First-principles data

LiNaPb2BrCl5 (P1) by PBEsol+D3(BJ) (remark: doubtful: it includes the strain energy of another functional's geometry) -> ΔE_mix vs. R3 LiNaPb2Cl6 and R3 LiNaPb2Br6 0.945 meV/atom